Simulation summary

compound  symmetry  case  theory  minimum Si–Cd interatomic distance in charge state -1 [Å]  Si off-site displacement, q = -1 [Å]
wurtzite CdS  P63mc  Si on S's site  HSE  2.49  0.08